DFT results

Calculations on CaHF (F-43m) with HSE06+BSE yield a median energy of the optical transitions of 7.317 eV. Calculations on Co2PtCu4 (P1) with r2SCAN meta-GGA yield a calculated band gap of 0.00 eV. With HSE06 hybrid DFT, we obtain for the AlBN2(100) surface (P-4m2) (12.6-Å-thick slab) an electron affinity of 2.77 eV. With DFT-LDA, we obtain for a neutral In vacancy (V_{In}) (site 2 of 5) in In5N2P3 (Cm) (30-atom supercell, referenced to the pure elements) (remark: doubtful: it includes the strain energy of another functional's geometry) a formation energy of 2.67 eV. With DFT (PBEsol), we obtain for Pb2CdS3 (Immm) a hole mass (harmonic mean over directions) of 0.240 m_e, a shear modulus (Hill average) of 27.63 GPa, a Young's modulus (Hill average) of 72.66 GPa, a Poisson's ratio (Hill average) of 0.315 and a longitudinal speed of sound in a polycrystal of 3.750 km/s. With MACE-MPA-0 (machine-learned potential), we obtain for CuPt2NiAl4 (Pmmm) (remark: doubtful: it relaxed to a cell whose proportions differ from the given one's by over 8%) a shear modulus (Hill average) of 49.12 GPa, a Young's modulus (Hill average) of 134.6 GPa, a highest zone-centre vibration of the computed cell of 353.4 cm⁻¹, an energy of mixing from Pt3NiAl4 and Cu3NiAl4 in the P4/mmm structure of -10.08 meV/atom, a Poisson's ratio (Hill average) of 0.370 and a longitudinal speed of sound in a polycrystal of 5.017 km/s. Calculations on In5PAs2Sb2 (Imm2) with r²SCAN+SOC (remark: doubtful: the gap is so narrow that the bands may be crossed or inverted) yield a calculated smallest direct gap of 0.049 eV. With DFT (PBEsol), we obtain for the Cs2Rb2HgBi2(11-20) surface (R-3m) (6.4-Å-thick slab) a surface energy of 0.17 J/m2. With PET-OMat-S (machine-learned potential), we obtain for a neutral Ni-on-Fe antisite in Fe2Pt3Ni3 (Pmmm) (32-atom cell, from the pure elements) a formation energy of 0.41 eV. With HSE06 hybrid DFT, we obtain for P at the O position (P_{O}) in zircon-type lutetium orthovanadate (doped with 12.5% phosphorus) a calculated widest gap near the Fermi level of 1.502 eV, a calculated gap between filled and empty levels of 1.502 eV, a net spin moment of the cell of 1 μB and a largest spin moment on one atom of 0.403 μB. Measurements on undoped LuVO4 (I41/amd) find a band gap of 3.8 eV (single crystal). With r²SCAN+rVV10+SOC, we obtain for a neutral Sc vacancy (V_{Sc}) in Sc4Ru3Co (I4/mmm) (32 atoms per supercell) a density of states within about 0.4 eV of the Fermi level of 0.888 states/eV per atom. With r2SCAN meta-GGA, we obtain for YLuS3 (Cmcm) a calculated widest gap near the Fermi level of 1.065 eV and a calculated gap between filled and empty levels of 1.065 eV. With r2SCAN meta-GGA, we obtain for Se at the vanadium position (Se_{V}) in magnesium metavanadate (C2/m) (1/6 substitution) a net spin moment of the cell of 1 μB and a largest spin moment on one atom of 0.145 μB. With MS-PBEl, we obtain for PtPd2Au (R-3m) a density of states within about 0.2 eV of the Fermi level of 1.435 states/eV per atom and a mean Fermi velocity of 3.154 10⁵ m/s. With r2SCAN meta-GGA, we obtain for Zn at the Hg position (Zn_{Hg}) (next to 1 Se and 3 Te) in Cd3Hg3SeTe5 (P3m1) (doped with 16.7% zinc) a lattice constant a of 4.568 Å, a lattice constant c of 22.49 Å, a mean distance from the doped site to its 4 nearest neighbours of 2.679 Å and a change in volume per atom of -1.756 %. Calculations on boron incorporated on the zinc sublattice (site 2 of 4) in orthorhombic S3 Se1 Zn4 (Pmc2₁) (substituted fraction x = 1/16) with CAM-B3LYP (remark: doubtful) yield a net spin moment of the cell of 0.500 μB and a largest spin moment on one atom of 0.090 μB. Calculations on FeZn3 (I4/mmm) with HSE12s yield a net magnetic moment of 0.66 μB/atom. Calculations on As substituting for Sn in Pd6SnBi2 (Cm) (1 in 4) with DFT (PBEsol) yield a density of states within about 0.4 eV of the Fermi level of 0.395 states/eV per atom. Calculations on Mn at the Mg position (Mn_{Mg}) in Ca2MgAg4Al3 (P-4m2) (1/4 substitution) with DFT (PBEsol) yield a density of states within about 0.4 eV of the Fermi level of 0.524 states/eV per atom, a spin polarisation near the Fermi level of -4.40 %, a net spin moment of the cell of 3.796 μB and a largest spin moment on one atom of 3.849 μB. Calculations on a neutral C vacancy (site 1 of 4) in SnSi6C4Ge3 (Cm) (42-atom cell) with HSE06 hybrid DFT (remark: doubtful: a label or description may not fit the structure that was computed) yield a density of states within about 0.4 eV of the Fermi level of 0.142 states/eV per atom. Calculations on a neutral Rh vacancy (V_{Rh}) (site 1 of 4) in Rh9Co2Zn (P4/mmm) (48 atoms per supercell) with r²SCAN+rVV10 yield a density of states within about 0.4 eV of the Fermi level of 1.053 states/eV per atom, a spin polarisation near the Fermi level of -25.62 %, a net spin moment of the cell of 31.87 μB and a largest spin moment on one atom of 2.261 μB. Calculations on Au at the Ru position (Au_{Ru}) in Hf2MoRu (P4/mmm) (1/8 substitution) with WC (remark: doubtful: it includes the strain energy of another functional's geometry) yield a substitution energy of 0.35 eV. Calculations on Ti2Nb3Ta2C7 (Cm) with DFT (PBEsol) yield a density of states within about 0.4 eV of the Fermi level of 0.330 states/eV per atom. Calculations on Na at the Bi position (Na_{Bi}) (6-fold site) in laitakarite (Bi4Se3) (R-3m) (1/16 substitution) with HSE06+D3(BJ) yield a calculated widest gap near the Fermi level of 0.226 eV and a calculated gap between filled and empty levels of 0.000 eV.